Calculated properties

PET-OMat-S (machine-learned potential) predicts that Cd3ZnSTe3 (space group R3m) has a B_0 of 40 GPa.
PET-OMAD-S (machine-learned potential) predicts that Mg8Ag6AlSn (space group I4/mmm) (remark: doubtful: it relaxed to a cell whose proportions differ from the given one's by over 8%) has a B_0 of 61 GPa.